DFT results

monoclinic ZrO2, zirconium self-interstitial (Zr(i)), total magnetic moment 0 μB for q = +2 and 1 μB for q = +1 by r2SCAN meta-GGA (remark: a lower electronic state was found; such barriers missed their lab check, and real ones can be far lower) → Marcus-theory energy barrier to electron capture, initial charge +2 0.02 eV